Calculated properties

## orthorhombic Sr2Ir3CuGe4 [C222], Si_Ge (site 1 of 3), 1 in 12
AM05 results
density of states within about 0.4 eV of the Fermi level: 0.574 states/eV per atom

## InAuAs2 [C2/m], neutral Au vacancy, 36-atom cell
r2SCAN results
density of states within about 0.4 eV of the Fermi level: 0.260 states/eV per atom

## trigonal Sc2C [P-3m1], Nb_Sc, 1 in 18
r2SCAN+SOC results
density of states within about 0.4 eV of the Fermi level: 0.772 states/eV per atom

## TaNiSi [R-3m], Ge substituting for Si, 1 in 8
PBEsol results
density of states within about 0.4 eV of the Fermi level: 0.546 states/eV per atom

## pyrite-type IrO2, Ti_Ir, 1 in 16
PBEsol results
density of states within about 0.4 eV of the Fermi level: 0.559 states/eV per atom

## trigonal HfZr2MoN4 [P3m1]
r2SCAN results
density of states within about 0.4 eV of the Fermi level: 0.504 states/eV per atom

## tetragonal Hf2TiSi2 [P4/mbm], neutral Ti_Hf, 30-atom cell
HSE06 results
density of states within about 0.4 eV of the Fermi level: 0.562 states/eV per atom

## tetragonal SrCo2GeP [I4mm], Pb_Ge, 1 in 5
BEEF-vdW results
density of states within about 0.4 eV of the Fermi level: 0.617 states/eV per atom

## SrRhAuGa2 [Cmme]
N12 results
density of states within about 0.4 eV of the Fermi level: 0.401 states/eV per atom

## tetragonal Ca2PtNiN [P4/mmm]
SG4 results
density of states within about 0.4 eV of the Fermi level: 0.396 states/eV per atom

## D019 Ti3Sn, Pb_Sn, 25% Pb
PBEsol results
density of states within about 0.4 eV of the Fermi level: 1.228 states/eV per atom

## triclinic TaW [P-1], neutral V_W (site 3 of 4), 32-atom cell
HSE06 results
density of states within about 0.4 eV of the Fermi level: 0.634 states/eV per atom

## hexagonal YNi2Al3 [P6/mmm], neutral V_Al (site 1 of 2), 36-atom cell
r2SCAN+SOC results
density of states within about 0.4 eV of the Fermi level: 0.472 states/eV per atom

## monoclinic Ag2Zn3Al2 [C2/m], Ga_Al, 1 in 8
HISS results
density of states within about 0.4 eV of the Fermi level: 0.253 states/eV per atom

## NaCl-type CeO, neutral V_Ce, 32-atom cell
HSE06 results
density of states within about 0.4 eV of the Fermi level: 0.529 states/eV per atom

## tetragonal CaIn2Ga2 [I4/mmm]
PBEsol results
density of states within about 0.4 eV of the Fermi level: 0.315 states/eV per atom